Calculated properties

compound	symmetry	method	result
CoMg₄	Pm3̄m, No. 221	r2SCAN	crystallographic density Dx 2.380 g/cm3; mean NN distance 2.586 Å; unit-cell parameter a 4.776 Å; average bond length from Mg to its 2 closest atoms 2.635 Å
Sc₂HfZrRh₁₂	I4/mmm, No. 139	r2SCAN	crystallographic density Dx 11.04 g/cm3; mean NN distance 2.756 Å; unit-cell parameter a 7.828 Å; c 7.825 Å; average bond length from Zr to its 12 closest atoms 2.776 Å; average bond length from Hf to its 12 closest atoms 2.758 Å
Ca₃SnSe₄	Pm3̄m, No. 221	r2SCAN	crystallographic density Dx 4.340 g/cm3; mean NN distance 2.983 Å; unit-cell parameter a 5.966 Å; average bond length from Sn to its 6 closest atoms 2.983 Å; average bond length from Ca to its 6 closest atoms 2.983 Å
Ca₂Zn₂S₃O	Pmm2, No. 25	PBEsol	crystallographic density Dx 3.832 g/cm3; mean NN distance 2.404 Å; unit-cell parameter a 3.555 Å; b lattice parameter 5.406 Å; c 7.285 Å; average bond length from O to its 6 closest atoms 2.459 Å